Computed values

HSE06 run on InGaZnO4 (space group P2/m), Mg on Zn's site next to Sn on In's site, an ordered alloy (remark: shallow levels aren't counted) finished: only stable charge = 1 e
HSE06 run on C (space group Fd-3m), interstitial H next to interstitial H (remark: shallow levels aren't counted) finished: only stable charge = 0 e
HSE06 run on β-Ga2O3 (space group C2/m), chlorine–chlorine complex (Cl(O)–Cl(O)) (remark: shallow levels aren't counted) finished: only stable charge = 2 e
HSE06 run on 4H-SiC, phosphorus substitutional on carbon (P(C)) (remark: shallow levels aren't counted) finished: only stable charge = 1 e
HSE06 run on InP, oxygen–magnesium complex (O(P)–Mg(In)) (remark: shallow levels aren't counted) finished: only stable charge = 0 e
HSE06 run on GaP, zinc–tellurium complex (Zn(Ga)–Te(P)) (remark: shallow levels aren't counted) finished: only stable charge = 0 e
HSE06 run on GaN, hydrogen–carbon complex (H(i)–C(N)) (remark: shallow levels aren't counted) finished: only stable charge = 0 e
HSE06 run on BN (space group F-43m), S on N's site (remark: shallow levels aren't counted) finished: only stable charge = 1 e
HSE06 run on wurtzite ZnO (space group P63mc), In on Zn's site next to In on Zn's site (remark: shallow levels aren't counted) finished: only stable charge = 2 e
HSE06 run on ZnTe, hydrogen–hydrogen complex (H(i)–H(i)) (remark: shallow levels aren't counted) finished: only stable charge = 0 e
HSE06 run on GaAs, sulfur–arsenic complex (S(As)–As(Ga)) (remark: shallow levels aren't counted) finished: only stable charge = 1 e
HSE06 run on 2H-MoS2 (space group P63/mmc), Se on S's site (remark: shallow levels aren't counted) finished: only stable charge = 0 e